Calculated properties

At the MN12-L level, IrAgCu2Al4 (P3m1) (+1.6% uniaxial strain along [0001]) shows a density of states within about 0.2 eV of the Fermi level of 0.222 states/eV per atom.